Simulation summary

According to r2SCAN meta-GGA, CoNiGa2 in P4/mmm, tetragonal has a product of resistivity and electron mean free path along the least favourable axis of 10.6 ×10⁻¹⁶ Ω m² and a spin polarisation of the current of 54 %.
According to r2SCAN meta-GGA, MgAu3Zn2 in Cmmm has a product of resistivity and electron mean free path along the least favourable axis of 11.6 ×10⁻¹⁶ Ω m².
According to r2SCAN meta-GGA, CoRuIr in Cmcm, orthorhombic has a product of resistivity and electron mean free path along the least favourable axis of 19.9 ×10⁻¹⁶ Ω m².
At the r2SCAN meta-GGA level, NiRuSn4 in I4/mcm shows a product of resistivity and electron mean free path along the least favourable axis of 22.2 ×10⁻¹⁶ Ω m².
According to r2SCAN meta-GGA, Ba2Pt6AlGe in C2/m, monoclinic has a product of resistivity and electron mean free path along the least favourable axis of 53.2 ×10⁻¹⁶ Ω m².
At the r2SCAN meta-GGA level, Sc3PtSi3 in Pnma, orthorhombic shows a product of resistivity and electron mean free path along the least favourable axis of 38.9 ×10⁻¹⁶ Ω m².
According to r2SCAN meta-GGA, YCuGa in C2/m, monoclinic has a product of resistivity and electron mean free path along the least favourable axis of 24.1 ×10⁻¹⁶ Ω m².
At the r2SCAN meta-GGA level, Ca2La2Zn3 in R-3m, rhombohedral shows a product of resistivity and electron mean free path along the least favourable axis of 79.3 ×10⁻¹⁶ Ω m².